FeInGaO4 in Imma by r2SCAN+rVV10 → electronic DOS in a window of about ±0.4 eV centered on the Fermi energy 0.119 states/eV per atom, spin polarization around the Fermi energy -87.69 %, maximum local spin moment 3.589 μ_B
tetragonal ScTiAg4 in P4/mmm, tetragonal, palladium replacing silver (next to 5 Ag, 4 Sc and 1 Ti), substituted fraction x = 1/16 by HISS → electronic DOS in a window of about ±0.4 eV centered on the Fermi energy 0.294 states/eV per atom, spin polarization around the Fermi energy -4.38 %, net spin magnetisation per cell 3.742 μ_B, maximum local spin moment 1.090 μ_B
Ba2Ta15O32 in R-3 by DFT-r2SCAN → electronic DOS in a window of about ±0.4 eV centered on the Fermi energy 0.176 states/eV per atom, GH 78.86 GPa, VRH Young's modulus 200.6 GPa, elastic modulus C11 268.6 GPa, elastic modulus C12 84.61 GPa, elastic modulus C13 102.4 GPa
cubic niobium monoxide in Pm-3m, cubic, rhodium replacing niobium, substituted fraction x = 1/12 by DFT-r2SCAN → electronic DOS in a window of about ±0.4 eV centered on the Fermi energy 0.369 states/eV per atom, spin polarization around the Fermi energy 2.08 %, net spin magnetisation per cell 1.138 μ_B, maximum local spin moment 0.923 μ_B